Calculated properties

Within r²SCAN, Pd5Se4 in #14 is found to have a width of the hyperbolic range of photon energy of 0.00 eV, a chroma C* of 8, a lightness L* of 80, a redness a* of 1, a yellowness b* of 8 and a least plasma energy over polarisations of 2.52 eV.
TiPd2Al3 in P4/mmm was studied in r²SCAN, where its width of the hyperbolic range of photon energy equals 0.00 eV, its chroma C* equals 10, its lightness L* equals 78, its redness a* equals -1, its yellowness b* equals 10 and its least plasma energy over polarisations equals 4.24 eV.
Within r²SCAN, Re4As5S4 in #216 is found to have a width of the hyperbolic range of photon energy of 0.00 eV, a chroma C* of 3, a lightness L* of 72, a redness a* of -3, a yellowness b* of 1 and a least plasma energy over polarisations of 1.64 eV.
Y3Ge3Si2 in P-62m was studied in r²SCAN, where its width of the hyperbolic range of photon energy equals 0.00 eV, its chroma C* equals 2, its lightness L* equals 79.1, its redness a* equals 0.00, its yellowness b* equals -2 and its least plasma energy over polarisations equals 3.53 eV.